Computed values

a-HfO₂ slab with 6.7 surface OH per nm², trichloro(cyclopentadienyl)hafnium adsorbed on a full inhibitor layer of acetic acid (bound by AcOH + OH* → C2H3O2* + H2O; 6.7 per nm²), less one molecule per cell,, 1.19 nm² periodic slab, gas held at 10 Pa | transition-state theory on ωB97M-V//r²SCAN+rVV10 (remark: not checked against measurements; one patch of a glass that a learned potential made; with estimated vibrations) | log10 of the equilibrium fractional coverage by the intact molecule, ignoring reactions (250 °C): -1.8
bare W(110) surface, WOCl4 adsorbed on a full inhibitor layer of butanethiol (bound by BuSH → C4H9S* + ½ H2; 6.1 per nm²), less one molecule per cell,, 1.48 nm² periodic slab, gas held at 10 Pa | transition-state theory on rev-vdW-DF2//r²SCAN+rVV10 (remark: not checked against measurements; it binds more strongly between the inhibitors; the adsorbed precursor is ionized, so this holds only at about one per cell; the reference layer relaxed to a lower form; with estimated vibrations) | log10 of the equilibrium fractional coverage by the intact molecule, ignoring reactions (400 °C): -2.8
TiN (100), bare, tricarbonyl(trimethylenemethane)ruthenium adsorbed on a full inhibitor layer of dichlorodimethylsilane (bound by SiMe2Cl2 → SiC2H6Cl* + Cl*; 1.7 per nm²), less one molecule per cell,, 1.78 nm² periodic slab, gas held at 10 Pa | transition-state theory on r²SCAN+rVV10 (remark: not checked against measurements; its electronic state is in doubt; with estimated vibrations) | log10 of the equilibrium fractional coverage by the intact molecule, ignoring reactions (250 °C): -4.0